First-principles data

Within hybrid DFT (HSE06), an orthorhombic TaBa2RbO5(010) slab in Immm (d_slab = 12.9 Å) is found to have a valence band maximum below the vacuum level of 5.48 eV.
A (001) surface slab of Ga2Zn2Au5 (slab thickness of about 10 Å, indexed in the ordered cell, Au atoms nearest the surface replaced with Pt) was studied in BEEF-vdW, where its average DOS within approximately ±0.2 eV of the Fermi level equals 0.254 states/eV per atom.
Within HSEsol, an orthorhombic Zn3SSeTe(100) slab in Imm2 (d_slab = 10.1 Å) is found to have a calculated min. direct gap of 2.329 eV.
Within PBEsol+DMFT, orthorhombic TiWO4 in P2_12_12 is found to have a maximum PM-phase persistent d-shell moment of 0.095 Bohr magnetons, an instantaneous d-shell moment (maximum over sites) of 1.203 Bohr magnetons and a quasi-particle mass in units of the bare band mass of 1.075.
Within HSE03, C_i (q = 0) in tetragonal Cu3MgBa2As4 in P-4m2 (supercell of 30 atoms) is found to have an average DOS within approximately ±0.4 eV of the Fermi level of 0.231 states/eV per atom.
Within hybrid DFT (HSE06), B substituting for O (site 1 of 2) in SrNi4O8 in R-3m (1 in 16) is found to have an average DOS within approximately ±0.4 eV of the Fermi level of 0.165 states/eV per atom, a spin polarization around the Fermi energy of 99.92 %, a net μ_spin per cell of 9 Bohr magnetons and a maximum site-projected spin moment of 1.497 Bohr magnetons.
monoclinic Nb2FeS6 in C2/m was studied in rVV10, where its magnetic moment equals 0.23 μB/atom.
Within SOGGA, a trigonal Zr6CN2(10-10) slab in P-31m (d_slab = 14.7 Å) is found to have an average DOS within approximately ±0.2 eV of the Fermi level of 0.965 states/eV per atom.